intermediate in the aqueous cleavage of the Ge-O bond of Ge(OH)3-OSiH3 (a cluster model of SiGe's oxide) by F⁻, 4 further explicit waters, etchant at 1 mol/L, associative path; at this point: adduct; B3LYP-D4/C-PCM; Ge-O bond distance (bond to the leaving group) 1.864 Å; Ge–F bond distance (new bond) 1.909 Å; angle between the newly formed bond and the leaving-group bond 179 °
amorphous In-Ga-Zn oxide (In:Ga:Zn = 1:4:1), Ga atom (with a share of the trapped electrons; neighbours O at 1.89, 1.89 and 1.99 Å; nearest metal Ga at 2.43 Å; 1.57 Å from the defect) at an O vacancy (charge 0; the missing O was bonded to 3 Ga; nearest metals Ga at 1.5 Å, Ga at 1.6 Å, Ga at 2.6 Å, Ga at 3.5 Å and Zn at 3.5 Å); LAK ΔSCF on r2SCAN geometries (remark: not checked against measurements; a learned potential made the glass); Ga 2p binding energy relative to the average for gallium in the defect-free film -0.15 eV
amorphous In-Ga-Zn-O (In:Ga:Zn = 3:1:1), In atom (bonded to 6 O; 3.66 Å from the defect) at an O vacancy (charge 0; the missing O was bonded to 2 In and 1 Ga; nearest metals In at 1.4 Å, Ga at 1.8 Å, In at 2.9 Å, In at 3.3 Å and Zn at 3.5 Å); HSE06 on r2SCAN geometries (remark: such values missed their lab check, which had only other elements; a learned potential made the glass; includes a lasting rearrangement of the glass); ¹¹⁵In C_Q -169 MHz
RhSi in Pnma, free-standing 0.61 nm diameter [100] nanowire, 12 atoms per repeat, as Rh6Si6; r²SCAN (remark: not checked against measurements; magnetic here, unlike the bulk, perhaps spuriously); energy per atom relative to the bulk crystal at 0 K 1.199 eV atom⁻¹; energy relative to bulk, normalised to the nominal surface area (T = 0 K) 2.16 J/m2
reaction Si2Cl6* → 2 SiCl3* on Si-terminated IrSi(011) (axes b < a < c) precovered with 3.8 PF3 per nm², 1.57 nm² surface supercell; RPBE//rev-vdW-DF2 (remark: only an estimate, as no saddle converged; the clean surface's value is doubtful; it binds differently on the clean surface); transition-state energy relative to that on the clean surface, both referenced to the gas phase 3.47 eV
C in Fd-3m, #227, S–S complex (S_C–S_C), charge state -1, total spin 1/2, point group approx. Cs; r2SCAN on HSE06 geometries; total carbon spin population 0.70 electrons; total sulfur spin population 0.30 electrons
Cl at the (21-31) twin boundary in hcp Ru, one solute atom per 0.93 nm²; r²SCAN (remark: only its sign was checked against measurements; the host has moments that may be an artifact); ΔW_sep per solute atom (Rice-Wang), solute at the most stable site of either fracture surface, negative for embrittlement -4.23 eV; areal change in separation energy caused by the solute, for the most favorable site on either fracture surface -0.73 J/m2
reaction MoH2Cp2* + O* → MoH2(Cp)* + cyclo[CH(O)CHCHCHCH]* on Mo(321) precovered with 10.8 O per nm², 1.67 nm² surface supercell; r2SCAN+rVV10//rev-vdW-DF2 (remark: the same calculation in rev-vdW-DF2 missed its lab check on clean surfaces' barriers; an adsorbate's ring lies on the surface, and has nearly left its metal; an adsorbed state may be short-lived; it may split as it lands; the barrier may be far too high, as the path may not begin at the reactant's lowest pose; the layer rearranges into a higher form than its reference, and a lower one may exist; the barrier may be too low, as DFT didn't follow the whole path; DFT didn't follow the whole path); activation energy relative to the separately adsorbed reactants 3.10 eV
amorphous In-Ga-Zn oxide (In:Ga:Zn = 5:1:6), O atom (bonded to 1 In and 3 Zn; 3.89 Å from the defect) at an O vacancy holding one H (charge -1; as H on metal; the missing O was bonded to 4 In; nearest metals In at 1.5 Å, In at 2.1 Å, In at 2.2 Å, In at 2.5 Å and Zn at 3.7 Å); r²SCAN (remark: not checked against measurements; a learned potential made the glass; it may ionize in a larger cell; metals trap two of the electrons, and in HSE06 such forms are almost never as stable as charge +1; without the cell's charged background, about 0.2 eV higher per unit of positive charge; with the core hole its sign may differ); initial-state O 1s core-level binding energy shift relative to the O average in the defect-free film 0.01 eV; O 1s binding energy shift without final-state effects, relative to the same atom in the absence of the defect -0.10 eV
O vacancy near the amorphous SiO2/amorphous InGaZnO4 interface (model 2), in the amorphous SiO2, 1.7 Å away from interface 1; HSE06 (remark: one site in one model; includes a wider rearrangement of the stack; this method missed its lab check); (+2/0) charge transition level above the VBM of amorphous InGaZnO4 2.25 eV
rutile SnO2 in P42/mnm, Cd on Sn's site, in its lowest form at each charge; HSE06 (remark: not checked against measurements); (2-/1-) double acceptor level above the valence band 1.33 eV; pressure coefficient of ε(-1/-2) − EV 25 meV/GPa; pressure coefficient of the depth of the (-1/-2) charge transition level below the conduction band edge 30 meV/GPa
intermediate of the gas-phase ligand exchange Rh(acac)(cod) + SiH2Cl2 → RhH(cod) + SiHCl2OC(CH3)(CHC(CH3)(O)), singlet, whose only reacting bonds are the old Rh-O and the new Rh-H, off the path; acac: acetylacetonate, cod: 1,5-cyclooctadiene; PBE0-D3(BJ)//ωB97X-D3(BJ) (remark: not checked against measurements); relative enthalpy at 298 K (vs. separated reactants) -22.2 kJ/mol